Task: estimate the rev-vdW-DF2 result for the band of the symmetric Mo-O stretch of O bonded to Mo (one mode per cell) at the reacting site after the step N-H* + MoO2Cl2 → N-MoO2Cl* + HCl on Si(100)-2×1 saturated with one NH2 and one H per dimer (NH2 groups aligned on one side of the row) (cell covering 1.2 square nanometres) (remark: the product may have lower forms).
Answer: harmonic vibrational frequency 964 cm-1

Q: What does rev-vdW-DF2 give for the band of the Si-O stretch of OH bonded to Hf and Si (mixed with the motion of the slab's own bonds; one mode per cell) at the reacting site after the step Hf-O-H* + HfCl4 → Hf-O-HfCl3* + HCl (earlier: HfCl4 binds at O-H and loses Cl as HCl, then H2O replaces the grafted group's Cl with OH, releasing HCl (three times)) on α-cristobalite SiO2(101) with 4.9 single silanols per nm² (1.6 nm² cell) (remark: such values missed their lab check in r2SCAN+rVV10; the product may have lower forms; less sure, as it couples to atoms that were held)?
A: The harmonic vibrational frequency is 788 cm-1.

Task: estimate the ωB97X-D3(BJ) result for gaseous NF2⁻ (singlet, anion of: nitrogen difluoride).
Answer: harmonic wave number ν̃ of vibration 1 of 3 in order of increasing energy 433 cm-1, harmonic wave number ν̃ of vibration 2 of 3 in order of increasing energy 689 cm-1 and harmonic wave number ν̃ of vibration 3 of 3 in order of increasing energy 891 cm-1

Q: What does DFT (PBEsol) give for the band of the twist of NH2 bonded to two Si (one mode per cell) at the reacting site after the step N-MoCl4* + NH3 → N-MoCl3(NH2)* + HCl (earlier: MoCl5 binds at N-H and loses Cl as HCl; one surface proton had also moved) on β-Si3N4(0001) (NH2: 6.0 nm⁻², NH: 6.0 nm⁻²) (cell covering 1.5 square nanometres) (remark: such values missed their lab check in r2SCAN+rVV10; the product may have lower forms)?
A: The harmonic vibrational frequency is 1141 cm-1.

Q: What does DFT (r2SCAN) give for C on Si's site next to interstitial H in 4H-SiC (P63mc) (4H polytype, charge -1, Cs symmetry, local vibrational mode: the highest of 3, mainly a stretch of C-H) (remark: rough, as the stretch pulls hard on its neighbours)?
A: The harmonic frequency is 2592 cm-1, the harmonic frequency with the defect's H replaced by D is 1900 cm-1 and the ω_harm (¹²C → ¹³C at the defect's C) is 2585 cm-1.

Q: What does PBEsol at r2SCAN's lattice give for the oxygen-hydrogen pair (O(i)–H(i)) in bixbyite In2O3 (charge +1, C1 symmetry, local vibrational mode: the 2nd highest of 4, a bend or wag of H across its bond to O)?
A: The harmonic vibrational frequency (80-site supercell, single k-point) is 1394 cm-1.

Task: estimate the ωB97X-D3(BJ) result for gaseous Te(SH) (name: (sulfanyl)tellurium).
Answer: harmonic wave number ν̃ of vibration 1 of 3 in order of increasing energy 414 cm-1, harmonic wave number ν̃ of vibration 2 of 3 in order of increasing energy 813 cm-1 and harmonic wave number ν̃ of vibration 3 of 3 in order of increasing energy 2731 cm-1

Q: What does rev-vdW-DF2 give for the band of the rock of GeH3 bonded to Ge (2 modes per cell) at the reacting site after the step GeH4(g) → GeH3* + H* (at two bonded surface atoms (bare Ge and bare Ge)) on (110)-oriented germanium with hydrogen surface termination outside the reaction site (cell covering 1.4 square nanometres) (remark: the product may have lower forms)?
A: The harmonic band position averaged over modes with intensities as weights is 436 cm-1.

Q: What does r2SCAN+rVV10 give for the band of the Hf-Cl stretch of Cl bonded to Hf (one mode per cell) at the reacting site before the step (O)2HfCl2* + H2O → (O)2HfCl(OH)* + HCl (earlier: HfCl4 binds at O-H and loses Cl as HCl, then the grafted group loses Cl as HCl to another O-H) on OH-covered monoclinic HfO2(-111) (2.3 terminal OH nm⁻², 2.3 bridging OH nm⁻²) (cell covering 1.3 square nanometres) (remark: such values missed their lab check in r2SCAN+rVV10)?
A: The harmonic vibrational frequency is 373 cm-1 and the vibrational wavenumber in the harmonic approximation with hydrogen exchanged for deuterium is 374 cm-1.

Task: estimate the DFT (PBEsol) result for the band of the antisymmetric C-H stretch of CH3 bonded to N (the lower in wavenumber of 2 such; one mode per cell) at the reacting site after the step N-H* + Hf(NEtMe)4 → N-Hf(NEtMe)3* + HNEtMe on saturated AlN(10-10) with one Al–NH2 bond per topmost Al and one N–H bond per topmost N (cell covering 0.9 square nanometres) (remark: the product may have lower forms).
Answer: harmonic vibrational frequency 2876 cm-1

Task: estimate the r2SCAN+rVV10 result for the band of the bend of OH bonded to two Al (the higher in wavenumber of 2 such; one mode per cell) at the reacting site before the step O-H* + SiH2Cl2 → O-SiH2Cl* + HCl on hydroxylated α-Al2O3(0001), with 15.3 bridging OH per nm² (1.4 nm² cell) (remark: such values missed their lab check in r2SCAN+rVV10).
Answer: harmonic vibrational frequency 924 cm-1 and vibrational wavenumber in the harmonic approximation with hydrogen exchanged for deuterium 699 cm-1

Q: What does DFT (r2SCAN) give for a hydrogen interstitial (H(i)) in ZnO (charge +1, C3v symmetry, local vibrational mode: the highest of 3, mainly a stretch of O-H)?
A: The harmonic frequency is 3696 cm-1, the harmonic frequency with the defect's H replaced by D is 2687 cm-1 and the harmonic wavenumber after ¹⁶O → ¹⁸O isotopic substitution of one oxygen atom 0.97 Å from the defect's hydrogen is 3684 cm-1.

Q: What does DFT (PBEsol) give for the band of the Ge-H stretch of GeH bonded to Ge and two Si (one mode per cell) at the reacting site after the step Si-H* + HfCl4 → Si-HfCl3* + HCl on H-passivated Si0.5Ge0.5(100)-2×1 surface with one H atom per dimer atom (cell covering 1.2 square nanometres) (remark: one random arrangement of the alloy; the product may have lower forms)?
A: The harmonic vibrational frequency is 2016 cm-1.

Task: estimate the ωB97X-D3(BJ) result for gaseous NF2Cl (name: chlorodifluoroamine).
Answer: harmonic wave number ν̃ of vibration 1 of 6 in order of increasing energy 382 cm-1, harmonic wave number ν̃ of vibration 2 of 6 in order of increasing energy 404 cm-1, harmonic wave number ν̃ of vibration 3 of 6 in order of increasing energy 589 cm-1, harmonic wave number ν̃ of vibration 4 of 6 in order of increasing energy 753 cm-1, harmonic wave number ν̃ of vibration 5 of 6 in order of increasing energy 934 cm-1 and harmonic wave number ν̃ of vibration 6 of 6 in order of increasing energy 1012 cm-1

Task: estimate the ωB97X-D3(BJ) result for gaseous CHBrI⁺ (singlet, cation of: bromoiodomethyl radical).
Answer: harmonic wave number ν̃ of vibration 1 of 6 in order of increasing energy 182 cm-1, harmonic wave number ν̃ of vibration 2 of 6 in order of increasing energy 633 cm-1, harmonic wave number ν̃ of vibration 3 of 6 in order of increasing energy 804 cm-1, harmonic wave number ν̃ of vibration 4 of 6 in order of increasing energy 902 cm-1, harmonic wave number ν̃ of vibration 5 of 6 in order of increasing energy 1257 cm-1 and harmonic wave number ν̃ of vibration 6 of 6 in order of increasing energy 3193 cm-1

Task: estimate the r2SCAN+rVV10 result for the band of the in-plane vibration of H bonded to three Mo (mixed with the up-and-down vibration of H bonded to three Mo; the higher in wavenumber of 2 such; one mode per cell) at the reacting site before the step Br* + H* → HBr (earlier: HBr dissociates at a bond to H) on clean Mo(110) (cell covering 1.1 square nanometres) (remark: such values missed their lab check in r2SCAN+rVV10).
Answer: harmonic vibrational frequency 839 cm-1 and vibrational wavenumber in the harmonic approximation with hydrogen exchanged for deuterium 595 cm-1